SrIr2O6 (space group No. 162), (10-11) surface plane, terminated by 2 O over Ir
functional: DFT (r2SCAN)
outer atoms move out from slab middle (O): -0.05 Å

OsBr4 (space group Pbca), (010) surface, ending in Br over Br and Os
functional: r²SCAN+rVV10
outer atoms move out from slab middle (Br): -0.01 Å

Zr5GeSb3 (space group No. 193), (10-11) surface plane, terminated by half a layer of Zr2Ge over Sb
functional: DFT (r2SCAN)
outer atoms move out from slab middle (Zr): -0.34 Å
outer atoms move out from slab middle (Ge): 0.37 Å

BaSrMgSbP (space group Cmc21), (100) surface, ending in BaSrMgSbP over BaSrMgSbP
functional: r²SCAN+rVV10
outer atoms move out from slab middle (Ba): 0.01 Å
outer atoms move out from slab middle (Sr): -0.07 Å
outer atoms move out from slab middle (Mg): -0.15 Å
outer atoms move out from slab middle (Sb): 0.03 Å
outer atoms move out from slab middle (P): -0.08 Å

Mg13Al14 (space group Im-3m), (310) surface, ending in Al over 2 Al (out of MgAl3), Mg, Mg2Al2, MgAl (out of MgAl3) and 2 Mg
functional: DFT (r2SCAN)
outer atoms move out from slab middle (Al): -0.36 Å

MgGa2S4 (space group C2/c), (010) surface, ending in MgGa2S4 over 2 S
functional: DFT (r2SCAN)
outer atoms move out from slab middle (Mg): -0.35 Å
outer atoms move out from slab middle (Ga): -0.38 Å

ZrNi2Si2 (space group No. 139), (103) surface plane, terminated by Ni over Si
functional: DFT (r2SCAN)
outer atoms move out from slab middle (Ni): -0.28 Å

LaCu2 (space group No. 191), (10-11) surface plane, terminated by Cu over La
functional: DFT (r2SCAN)
outer atoms move out from slab middle (Cu): -0.24 Å

C14H16Ag2F6N6O8S2 (space group No. 12), (001) surface plane, terminated by O over 2 H
functional: r²SCAN+rVV10
outer atoms move out from slab middle (O): -0.21 Å

GeTaS3 (space group No. 62), (101) surface plane, terminated by Ge over S and S
functional: r²SCAN+rVV10
outer atoms move out from slab middle (Ge): 0.09 Å

CaNiSiN (space group P4/nmm), (001) surface, ending in CaN over Si
functional: DFT (r2SCAN)
outer atoms move out from slab middle (N): 0.00 Å
outer atoms move out from slab middle (Ca): -0.03 Å

L12 MnZn3 (space group No. 221), (111) surface plane, terminated by MnZn3 over MnZn3
functional: DFT (r2SCAN)
outer atoms move out from slab middle (Mn): 0.02 Å
outer atoms move out from slab middle (Zn): 0.13 Å

CaAgPO4 (space group Cmcm), (010) surface, ending in half a plane of O over Ag
functional: DFT (r2SCAN)
outer atoms move out from slab middle (O): -0.20 Å

Sc6RuZn5 (space group No. 65), (100) surface plane, terminated by Sc6RuZn5 over Sc6RuZn5
functional: DFT (r2SCAN)
outer atoms move out from slab middle (Ru): -0.37 Å

hexagonal perovskite Ba3MgSb2O9, (10-12) surface plane, terminated by 2 O over half a layer of Ba4O2, O, Sb and BaO
functional: DFT (r2SCAN)
outer atoms move out from slab middle (O): -0.21 Å

Ba2Cu2ThS5 (space group No. 12), (001) surface plane, terminated by half a layer of S over BaS
functional: DFT (r2SCAN)
outer atoms move out from slab middle (S): -0.07 Å